Simulation summary

Compound & Symmetry & System & Functional & Remark & Result \\
\hline
a-InGaZnO (In:Ga:Zn = 3:1:1) & - & O atom (bonded to 3 In and 1 Ga; 3.28 Å from the defect) at interstitial H (charge -1; as a hydroxyl; nearest metals Ga at 2.5 Å, In at 2.7 Å, Ga at 2.7 Å, In at 2.9 Å and Ga at 3.1 Å) & DFT-r2SCAN & such values missed their lab check; a learned potential made the glass; it may ionize in a larger cell; metals trap two of the electrons, and in HSE06 such forms are almost never as stable as charge +1; includes a lasting rearrangement of the glass & C_Q (e²qQ/h) of ¹⁷O 1.57 MHz; quadrupolar asymmetry parameter ηQ 0.48 \\
zincite (ZnO) & - & interstitial B atom, N_defect = 1e20 cm^-3, charge state +3, free-carrier scattering omitted & HSE06 (partly with r2SCAN force constants) + T-matrix and Boltzmann transport & the same calculation in r2SCAN missed its lab check on dopants that give free carriers; the defect's scattering is probably a little low; the longest shear waves are probably too slow; rough, as an atom is too loosely held to be harmonic & mean defect scattering rate of 0.5 THz phonons 0.47 ns⁻¹; mean defect scattering rate of 1 THz phonons 170 ns⁻¹ \\
Ga vacancy plus 2 H near the interface of Al2O3 on GaN(0001) & - & 0.8 Å into the GaN from its (0001) gallium-face interface with Al2O3 (interface 1) & DFT-HSE06 & one site in one model; the defect moves or rebonds away from this site; includes a wider rearrangement of the stack; a broken-symmetry spin state; not checked against measurements & binding energy of 2 H relative to free atoms (positive = bound), in charge state +1 before and after 8.00 eV \\
reaction Si2H6* → 2 SiH3* on Ni/Si-terminated NiSi(111) precovered with 1.3 iPr-amd per nm² & - & 1.54 nm² cell, iPr-amd: N,N'-diisopropylacetamidinate & rev-vdW-DF2 & - & Si–Si distance at the transition state (breaking bond) 2.58 Å; magnitude of the imaginary frequency at the transition state in the rigid-slab approximation 117 cm^-1; net Bader charge of the adsorbate at the transition state -0.22 e; zero-point energy contribution to the forward activation barrier -0.07 eV \\
ScAl & Pm-3m & Au migration by the vacancy mechanism, on Al's site, paired with a vacancy of Al & RPBE on r2SCAN geometries & not checked against measurements & vacancy–solute binding energy, positive for attraction 0.14 eV \\
Al2O3 (amorphous) contacted on both sides by TaN(001) & - & Ta atom (bonded to 6 N at 2.05 to 2.29 Å and 2 Ta at 2.74 to 2.79 Å; 4.2 Å into the electrode from the electrode's outer plane) in a stack & LAK ΔSCF on r2SCAN geometries & atoms' shifts narrowly missed their lab check; one small model of the interface; the stack has a lower, rebuilt form & ΔBE (Ta 4f, Fermi-referenced solid minus vacuum-referenced TaF5 gas) -12.15 eV; Ta 4f chemical shift from the mean binding energy in the electrode interior -0.47 eV \\
a-InGaZnO (In:Ga:Zn = 2:1:2) & - & Zn atom (bonded to 3 O; to 4 O without the defect; 2.34 Å from the defect) at an O vacancy holding two H (charge +2; as one H on metal and a hydroxyl; the missing O was bonded to 2 In and 1 Zn; nearest metals In at 1.8 Å, Zn at 2.5 Å, Zn at 2.7 Å, In at 2.8 Å and Zn at 3.2 Å) & DFT-r2SCAN & such values missed their lab check; a learned potential made the glass; the structure isn't a minimum in HSE06; includes a lasting rearrangement of the glass & C_Q(⁶⁷Zn) 51.3 MHz; quadrupolar asymmetry parameter ηQ 0.35 \\
hydroxylated monoclinic HfO2(-111) surface with terminal and bridging OH densities of 2.3 and 2.3 nm⁻², respectively & - & reaction O-H* + O-Zr(C5H5)(NMe2)2* → (O)2Zr(C5H5)(NMe2)* + HNMe2 (later ligand exchange; following O-H* + ZrCp(NMe2)3 → O-Zr(C5H5)(NMe2)2* + HNMe2; the grafted Zr is bonded to two O of the surface), cell cross-section 1.31 nm² parallel to the surface & transition-state theory on RPBE//r2SCAN+rVV10 & r2SCAN+rVV10 missed its lab check on barriers; a higher saddle may lie on the way & base-10 logarithm of the barrier-crossing rate constant in s⁻¹ at 100 °C 1.7; base-10 logarithm of the barrier-crossing rate constant in s⁻¹ at 200 °C 4.2; base-10 logarithm of the barrier-crossing rate constant in s⁻¹ at 300 °C 5.8; base-10 logarithm of the barrier-crossing rate constant in s⁻¹ at 400 °C 6.9 \\
H/Ge(111) & - & reaction H* + H* → H2(g) (recombinative desorption) at two neighbouring top atoms (Ge-H and Sn-H), cell cross-section 1.25 nm² parallel to the surface & HSE06-D3(BJ)//r2SCAN+rVV10 & not checked against measurements & reaction energy with products at infinite separation 1.28 eV; energy change of reaction up to the adsorbed products 1.17 eV; desorption energy of the gas-phase product 0.11 eV \\
Co substituting for Si at the coincidence interface of C54 TiSi2(001) with two sheets of graphene & - & substituting for Si 3.7 Å from the interface plane, one solute atom per 0.59 nm², matched at 1:4 surface cells, rotated by 0.1°, graphene strained by -2.8% and -3.4%, with a the shortest axis and c the longest & r2SCAN+rVV10 & not checked against measurements; an idealized interface, with no sites tried inside the graphene & solute segregation energy, referenced to a substitutional site in bulk TiSi2 (negative values favour segregation) -0.75 eV \\
W cluster of 2 atoms on the hydroxylated α-Al2O3(0001) surface, with 15.3 bridging OH per nm² & - & lowest-energy structure found, unreacted with the surface & HSE06+D3(BJ)//r2SCAN+rVV10 & the same calculation in r2SCAN+rVV10 missed its lab check; may include a change of the surface itself; the intact adatom is only metastable; rests on an intact structure that is metastable against reacting with the surface & Eb/n relative to isolated adatoms (positive = attractive) 1.63 eV; dissociation energy for loss of one atom as an isolated adatom 3.25 eV \\
gas-phase dissociative ionization e⁻ + Se(NMe2) → Se + NMe2⁺ (rearranged) + 2 e⁻ & - & - & r2SCAN-D4//ωB97X-D3(BJ) & not checked against measurements & minimum energy thermochemically required for the reaction at 0 K 8.45 eV \\